Computed values

V$_2$CrC$_2$ [Cmc2$_1$, #36] by DFT-r2SCAN → index of refraction at 589 nm 3.408, index of refraction at 193 nm 2.219, k at 193 nm 2.912
Ti$_2$Pt$_2$In [P4/mbm, #127] by LAK (remark: doubtful) → index of refraction at 589 nm 3.513
Sr$_4$WSnO$_8$ [P4/mmm, #123] by DFT-r2SCAN → index of refraction at 589 nm 1.714, index of refraction at 193 nm 2.187, k at 193 nm 0.631
Hf$_4$RhCu [Cmmm, #65] by DFT-PBEsol (remark: doubtful: two programs disagree under PBEsol) → index of refraction at 589 nm 3.473, k at 193 nm 2.353